Computed values

RPBE predicts that a single Ru adatom on Ru(0001) with a quarter monolayer of N (remark: the same calculation in r2SCAN+rVV10 missed its lab check on metal adatoms; functionals disagree on its spin; the added element's arrangement is assumed) has an adsorption energy referenced to the isolated gas-phase atom (negative if bound) of -4.251 eV.
DFT (PBEsol) gives a single Mo atom adsorbed on a pseudomorphic Co bilayer on Cu(100) (remark: the same calculation in r2SCAN+rVV10 missed its lab check on metal adatoms; functionals disagree on its spin; the added element's arrangement is assumed) an adsorption energy referenced to the isolated gas-phase atom (negative if bound) of -5.257 eV.